{"compound": "wurtzite GaN", "space_group": "P63mc", "system": "Mn on Ga's site next to interstitial Li, charge 0, spin 5/2, about Cs symmetry, nucleus: N with 1 Li at 1.94 Å, 3 Ga at 1.94 to 1.95 Å and 1 Mn at 2.15 Å, 2.15 Å from the atom with the most spin", "method": "PBEsol on HSE06 geometries", "isotropic ¹⁴N hyperfine coupling a [MHz]": 3.08, "axial ¹⁴N hyperfine coupling b (A∥ = a + 2b) [MHz]": 0.44, "quadrupole coupling eQVzz/h of ¹⁴N [MHz]": -1.17, "net spin on the atom (in its Voronoi cell) [electrons]": 0.081}